CHCHCHCC on Ni-terminated δ-Ni2Si(100) (b < a < c setting) with 19.1 Si nm⁻² preadsorbed, in-plane cell area 1.05 nm² | rev-vdW-DF2 (remark: the surface itself rearranges; the layer rearranges into a lower form than its reference; an adsorbed state may be short-lived) | shortest C-Si distance (adsorbate C, surface Si) 1.85 angstrom | longest intra-adsorbate C-C bond length 1.57 angstrom | longest intra-adsorbate C-H bond length 1.10 angstrom
HCN/TaSi2(10-12) (Si-terminated, Si precoverage 7.9 nm⁻²), in-plane cell area 1.53 nm² | rev-vdW-DF2 | shortest C-Si distance (adsorbate C, surface Si) 1.90 angstrom | shortest C-Ta distance (adsorbate C, surface Ta) 2.36 angstrom | shortest N-Si distance (adsorbate N, surface Si) 1.77 angstrom | shortest N-Ta distance (adsorbate N, surface Ta) 2.40 angstrom | r(C–H) within the adsorbate 1.10 angstrom | r(C–N) within the adsorbate 1.33 angstrom
acetylacetone (enol) adsorbed on bare Si(111), with adatoms and rest atoms (2×2), coverage 0.65 per nm², intact | r2SCAN+rVV10 (remark: at best metastable, as a reacted form is lower in r2SCAN+rVV10) | shortest adsorbate–surface C–Si distance 2.02 angstrom | shortest adsorbate–surface O–Si distance 1.71 angstrom
CH3C(CH3)NCH on the Ni/Si-terminated NiSi(010) surface (b < a < c setting) | rev-vdW-DF2 | shortest C-Si distance (adsorbate C, surface Si) 1.89 angstrom | shortest C-Ni distance (adsorbate C, surface Ni) 2.19 angstrom | shortest N-Si distance (adsorbate N, surface Si) 1.82 angstrom | longest intra-adsorbate C-N bond length 1.48 angstrom | longest intra-adsorbate C-C bond length 1.53 angstrom
CH3 adsorbed on Si-terminated PtSi(011) (axes b < a < c) precovered with 3.8 CH2CHCH2 per nm², in-plane cell area 1.58 nm² | rev-vdW-DF2 | shortest C-Si distance (adsorbate C, surface Si) 1.90 angstrom | r(C–H) within the adsorbate 1.10 angstrom
cyclo[CCHCHCHCH] adsorbed on Si-terminated MnP-type RhSi(011) (axes b < a < c) precovered with 15.2 Si per nm², in-plane cell area 1.58 nm² | rev-vdW-DF2 | shortest C-Si distance (adsorbate C, surface Si) 1.86 angstrom | longest intra-adsorbate C-C bond length 1.50 angstrom | longest intra-adsorbate C-H bond length 1.10 angstrom
adsorbed CH3 on tetragonal MoSi2(112) (Si termination, Si precoverage 16.9 nm⁻²), in-plane cell area 1.24 nm² | rev-vdW-DF2 (remark: the surface itself rearranges; the layer rearranges into a lower form than its reference; the layer has a lower arrangement that the search missed) | shortest C-Si distance (adsorbate C, surface Si) 1.89 angstrom | r(C–H) within the adsorbate 1.10 angstrom